{"compound": "alpha-quartz SiO2", "space_group": "P3_221", "system": "P_Si-Sn_Si complex, spin-polarized, total moment 1 μB at charge state 0 and 0 μB at charge state -1, not the lowest-energy structure but a metastable one at charge state 0", "method": "r2SCAN meta-GGA", "remark": "such values missed their lab check", "relaxation energy (charge 0, from the geometry of charge -1) [eV]": 1.58, "relaxation energy (charge -1, from the geometry of charge 0) [eV]": 1.71}
{"compound": "BaTiO3 (perovskite, 8 f.u. cell, 1 Bi in place of Ba, 1 Sc in place of Ti)", "system": "one special quasirandom structure relaxed to zero stress, space group R3m, pseudocubic a ≤ b ≤ c", "method": "DFT-LDA", "remark": "not checked against measurements; the cell is polar, so this may be a frozen ferroelectric's response; includes local shifts around the defects", "ionic polarization from formal charges [μC/cm²]": 26.0}
{"compound": "HfB2 (hafnium boride)", "space_group": "P6/mmm", "system": "diffusion of interstitial Cr", "method": "optB86b-vdW on r²SCAN geometries", "magnetic moment of Cr (in the lowest state) [μB]": 1.03}
{"compound": "interstitial O near the interface of Al2O3 on GaN(0001)", "system": "3.8 Å into the amorphous Al2O3 from interface 1, the Ga face, (0001), of GaN against Al2O3, bonded to 2 Al + 1 O at charge 0, bonded to 3 Al at charge -2", "method": "TASK", "remark": "one site in one model; shallow levels aren't counted", "stable charge with the Fermi level at the VBM of GaN [e]": 0.00, "stable charge with the Fermi level at the CBM of GaN [e]": -2}
{"compound": "first intermediate in the aqueous cleavage of the Si-O bond of SiF3-OSiH3 (a cluster model of SiO2) by NH2OH (by its O)", "system": "3 further explicit waters, etchant at 1 mol/L, associative path; at this point: adduct", "method": "B3LYP-D4/C-PCM", "Si-O distance (bond to the leaving group) [Å]": 1.628}
{"compound": "near-interface V_Si in a SiO2/Si0.75Ge0.25(110) stack (Si0.75Ge0.25 strained to Si)", "system": "at a depth of 6.7 Å in the Si0.75Ge0.25 from interface 1, with 2 Ge + 2 Si as nearest neighbors", "method": "HSE06 hybrid DFT", "remark": "one site in one model; this method missed its lab check", "vertical level above valence band of Si0.75Ge0.25 (charge -1 to -2) [eV]": 1.06, "relaxation energy after the vertical transition (charge -1 to -2) [eV]": 0.25, "vertical level above valence band of Si0.75Ge0.25 (charge -2 to -1) [eV]": 0.54, "relaxation energy after the vertical transition (charge -2 to -1) [eV]": 0.28, "mass-weighted displacement ΔQ between the charge states (-1/-2) [amu^½ Å]": 5.6}
{"compound": "OH-covered monoclinic HfO2(-111) (2.3 terminal OH nm⁻², 2.3 bridging OH nm⁻²)", "system": "band of the bend of OH bonded to two Hf (the lower in wavenumber of 2 such; 2 modes per cell) at the reacting site before the step O-H* + ZrCl4 → O-ZrCl3* + HCl, A_cell = 1.3 nm²", "method": "rev-vdW-DF2", "remark": "not checked against measurements", "infrared intensity (per cell, field normal to the surface) [km/mol]": 49}
{"compound": "interfacial Ti in a coherent heterostructure of Cu(111) and two h-BN layers", "system": "interfacial solute density of one atom per 0.66 nm², 1:1 surface cells in coincidence at 0°, BN side strained by 0.7% and 0.7%", "method": "r²SCAN+rVV10", "remark": "the same calculation in r2SCAN missed its lab check; an idealized interface, with no sites tried inside the BN", "Rice-Wang change in the work of separation per solute atom (negative if embrittling) (solute on the Cu fracture surface) [eV]": 0.02, "change in the work of separation per area (solute on the Cu fracture surface) [J/m²]": 0.00}
{"compound": "amorphous In-Ga-O with In:Ga = 2:1", "system": "In atom (bonded to 5 O; 2.57 Å from the defect) at interstitial H (charge -1; as a hydroxyl; nearest metals Ga at 2.5 Å, In at 2.6 Å, In at 2.7 Å, Ga at 2.8 Å and In at 3.5 Å)", "method": "LAK on r²SCAN geometries", "remark": "such values missed their lab check, which had only other elements; a learned potential made the glass; it may ionize in a larger cell; metals trap two of the electrons, and in HSE06 such forms are almost never as stable as charge +1", "quadrupole coupling C_Q of ¹¹⁵In [MHz]": -194}
{"compound": "Mn in place of Ni at the NiAl(110)/AlN(000-1) (wurtzite, N-terminated) coincidence interface", "system": "solute replacing Ni, d = 2.7 Å from the interface plane, solute density 1/0.93 nm⁻², coincidence cell 8:11, twist 12.4°, ε(AlN) = 3.7%, -2.7%", "method": "r2SCAN meta-GGA", "remark": "not checked against measurements; an idealized interface, with no sites tried inside the AlN", "segregation energy from a substitutional site in bulk NiAl (negative if bound) [eV]": -0.61}
{"compound": "regular Si-Si bond site near the interface in model 3 of the SiO2/Si(001) stack", "system": "1.6 Å into Si from interface 1, site bonded to 1 O and 3 Si", "method": "HSE06 hybrid DFT", "remark": "one site in one model", "shortest distance across the site, Si-Si (charge state 0) [Å]": 2.34}
{"compound": "Hf(CH3O)(CH3)* → Hf(CH3)* + CH3O* on Hf/N-terminated HfN(100)", "method": "r²SCAN+rVV10//rev-vdW-DF2", "remark": "the same calculation in rev-vdW-DF2 missed its lab check", "activation barrier from the adsorbed reactant [eV]": 1.65}
{"compound": "Ni2Si (nickel silicide)", "space_group": "Pnma", "system": "brittle cleavage parallel to the (001) crystallographic plane, Co2Si-type, b < a < c, cleaved between atomic layers 0.63 Å apart, both faces Ni-terminated", "method": "r2SCAN meta-GGA", "density of broken bonds [per nm²]": 76.8, "longitudinal elastic stiffness along the plane's normal [GPa]": 372}
{"compound": "MoC (molybdenum carbide)", "space_group": "P-6m2", "system": "brittle cleavage parallel to the (10-10) crystallographic plane, WC-type, stepped cleavage, 5.64 × 5.82 Å surface cell", "method": "r2SCAN meta-GGA", "remark": "not checked against measurements", "relaxed work of separation (both faces together, for the lowest structure found in r2SCAN) [J/m²]": 6.09}
{"compound": "a single In adatom on bare RuO2(110)", "system": "unreacted with the surface", "method": "DFT (PBEsol)", "remark": "the same calculation in r2SCAN+rVV10 missed its lab check; the slab's magnetism may be an artefact", "binding energy against the free atom (positive if bound) [eV]": 3.08}
{"compound": "polar orthorhombic Hf0.5Zr0.5O2 (space group 29) with cation-site Zn at 3.12% and compensating O vacancies on 1.56% of the O sublattice", "system": "(001) film, 0% biaxial strain, Zr16Hf15ZnO63 SQS cell, homogeneous polarization switching with polar and spacer layers interchanged", "method": "r2SCAN meta-GGA", "remark": "not checked against measurements", "energy of the reversed state relative to the start, with the dopants left in place [meV per formula unit]": 16.6, "spontaneous polarization (half the charge switched along c) [μC/cm²]": 48.3}